First-principles data

We ran HISS on a regular Al-O bond near the interface of Al2O3 on GaN(0001) (1.6 Å into the amorphous Al2O3 from interface 1, the Ga face, (0001), of GaN against Al2O3, total charge 0, reaction: among the atoms of Al-O + HF, a step that breaks O-Al, Al-O and O-Al and forms Ga-O, O-Al, O-Al, O-Al, Al-O and Al-F) (remark: one path at one site in one model; a more direct path may be much lower; not checked against measurements) and found that its transition-state energy, E$_{TS}$, with the bare neutral site and HF in the gas phase as the energy zero is 1.33 eV.
When B-doped wurtzite Al$_{0.75}$Sc$_{0.25}$N with B on 2.08% of cation sites (zero stress, one Al$_{35}$Sc$_{12}$BN$_{48}$ special quasirandom structure (SQS)) is calculated with r2SCAN+rVV10, the average Bader charge of Al is 2.50 e, the average Bader charge of Sc is 1.88 e, the average Bader charge of B is 2.18 e and the average Bader charge of N is -2.33 e.
We ran r2SCAN ΔSCF on r2SCAN+rVV10 geometries on an O atom (bonded to H and C, and to 2 Mo of the surface) of intact adsorbed iPrOH on clean Mo(110) (surface coverage 0.89 nm⁻²) (remark: not checked against measurements) and found that its core-level O 1s binding-energy shift (relative to O bonded to H and C in gaseous iPrOH, after adding the adsorbate-free surface's work function) is -0.13 eV, its initial-state part of the O 1s shift (relative to O bonded to H and C in gaseous iPrOH, after adding the adsorbate-free surface's work function) is 3.40 eV and its final-state (screening) part of the O 1s shift (relative to O bonded to H and C in gaseous iPrOH, after adding the adsorbate-free surface's work function) is -3.53 eV.
We ran harmonic transition-state theory on optB88-vdW//rev-vdW-DF2 on the elementary step CHNC(CH₃)NC* + * → CNC(CH₃)NC* + H* on Ru(101̄5) (remark: the same calculation in rev-vdW-DF2 missed its lab check on barriers) and found that its log₁₀ of the forward rate constant k$_f$ (s⁻¹) at 200 °C is 10.3, its log₁₀ of the forward rate constant k$_f$ (s⁻¹) at 300 °C is 11.0, its log₁₀ of the forward rate constant k$_f$ (s⁻¹) at 400 °C is 11.5 and its log10 of the reverse rate constant in s⁻¹ at 300 °C, per site at unit coverages is 5.4.
We ran LAK on lanthanum rhodium arsenide (LaRhAs) in I4$_1$md (r²SCAN geometry) and found that its G/A (ballistic) across (001) is 0.246 ×10¹⁵ S/m², its G/A (ballistic) across (100) is 0.330 ×10¹⁵ S/m², its G/A (ballistic) across (110) is 0.394 ×10¹⁵ S/m², its G/A (ballistic) across (101) is 0.336 ×10¹⁵ S/m² and its G/A (ballistic) across (111) is 0.393 ×10¹⁵ S/m².
When the gas-phase dissociative electron attachment e⁻ + PH2Et → PHEt⁻ + H is calculated with ωB97M-V//ωB97X-D3(BJ) (remark: not checked against measurements), the thermochemical threshold E$_{th}$(0 K) is 2.49 eV.
We ran r2SCAN on r2SCAN+rVV10 geometries on a surface O atom (bonded to 2 Al, and to B of the adsorbate; 2.0 Å below the adsorbate-free surface's top heavy atom) beside intact adsorbed BF3 on F-terminated amorphous Al$_2$O$_3$ (7.2 F nm⁻²) (surface coverage 0.90 nm⁻²) (remark: one small patch, and a learned potential made the glass; the surface is metastable, as it has a lower form; a bond of the surface opens) and found that its Bader effective charge of oxygen in the ground state is -1.64 e and its Bader charge of O with the core hole (hole charge included) is -0.93 e.
We ran ωB97M-V//ωB97X-D3(BJ) on the gas-phase bond fission of SbCl$_2$Br yielding SbClBr + Cl (remark: not checked against measurements) and found that its D_0 is 3.30 eV.
When a Ti atom (in Cl2HOTi; bonded to O and 2 Cl, and to 2 O of the surface) of the adsorbed product of the step O-TiCl3* + H2O → O-TiCl2(OH)* + HCl (earlier: TiCl4 binds at O-H and loses Cl as HCl) on (001)-oriented anatase TiO$_2$ after surface hydroxylation (4.7 × 10¹⁴ terminal OH groups/cm²) (surface coverage 0.78 nm⁻²) is calculated with r2SCAN+rVV10 (remark: the real surface's full reconstruction is left out; the product may have lower forms), the bond distance R(Ti–O) is 1.95 angstrom, the shortest Ti-Cl bond distance is 2.21 angstrom, the maximum bond distance r$_{max}$(Ti–Cl) is 2.26 angstrom, the d$_{min}$(Ti_ads–O_surf) is 1.80 angstrom, the longest adsorbate–surface Ti–O bond is 1.96 angstrom and the height along the surface normal, measured from the adsorbate-free slab's topmost heavy atom is 0.8 angstrom.
We ran ωB97X-D3(BJ) on gaseous SiFBr3 (name: tribromofluorosilane) and found that its Si–F separation is 1.583 angstrom, its Si–Br distance (center to ligand) is 2.175 angstrom, its Br–Si–Br valence angle is 111 ° and its ∠Br–Si–F is 108 °.
When the reaction Si-N + NH3 → Si-NH2 + H-N of one molecule with one Si-N bond in hydrogenated amorphous silicon nitride (SiN:H) with 20% H (modelled as Si44N62H26) (at one 1.72 Å bond picked as typical, with the attacked Si bonded to 4 N, and the leaving N to 3 Si at angles of 123° and 147° to the bond, before the molecule comes) is calculated with r2SCAN+rVV10 (remark: the glass is a bond-switching model), the QTAIM charge of the attacked Si center is 3.11 e and the atoms-in-molecules (AIM) net charge of the leaving nitrogen is -2.32 e.
When gaseous LuF (name: lutetium monofluoride) is calculated with ωB97M-V without VV10//ωB97X-D3(BJ), the permanent dipole moment (PDM) is 2.26 D.
We ran HSE06 on r2SCAN geometries on an O atom (bonded to 1 In and 3 Zn; 2.66 Å from the defect) at an O vacancy holding one H (charge -1; as H on metal; the missing O was bonded to 1 In and 3 Zn; nearest metals Zn at 1.5 Å, Zn at 1.7 Å, Zn at 1.8 Å, Zn at 2.6 Å and Zn at 2.9 Å) in amorphous In-Zn mixed oxide with a molar In-to-Zn ratio of 1:3 (remark: such values missed their lab check; a learned potential made the glass; metals trap two of the electrons, and in HSE06 such forms are almost never as stable as charge +1) and found that its C_Q(¹⁷O) is -2.63 MHz.
When an O atom (bonded to 2 In and 1 Ga; 2.79 Å from the defect) at an O vacancy (charge +2; the missing O was bonded to 1 In, 1 Ga and 1 Zn; nearest metals Ga at 2.1 Å, In at 2.5 Å, Zn at 2.5 Å, In at 3.3 Å and Ga at 3.4 Å) in amorphous InGaZnO4 of low density (4.75 g/cm³) is calculated with HSE06 on r2SCAN geometries (remark: such values missed their lab check; a learned potential made the glass), the C_Q(¹⁷O) is 5.67 MHz.
We ran transition-state theory on optB88-vdW//r2SCAN+rVV10 on MoCl5 adsorbed on clean W(110) (1.13 nm² supercell, gas pressure 10 Pa) (remark: not checked against measurements; a lower, reacted state exists) and found that its base-10 logarithm of the equilibrium fractional coverage of the intact adsorbate at 250 °C, without reactions is 0.0.
We ran HSE06 + transition-state theory with r2SCAN prefactors on O-vacancy defect in an a-In-Zn-O film composition of In:Zn = 5:1 (atomic) (S1 (174-atom structural model)) (remark: a learned potential made the glass; not checked against measurements) and found that its log₁₀(D / cm² s⁻¹) at 100 °C for E$_F$ = E$_{CBM}$, including trapping at q = 0 is -18.1, its log₁₀(D / cm² s⁻¹) at 200 °C for E$_F$ = E$_{CBM}$, including trapping at q = 0 is -14.6, its log₁₀(D / cm² s⁻¹) at 300 °C for E$_F$ = E$_{CBM}$, including trapping at q = 0 is -12.3 and its log₁₀(D / cm² s⁻¹) at 400 °C for E$_F$ = E$_{CBM}$, including trapping at q = 0 is -10.8.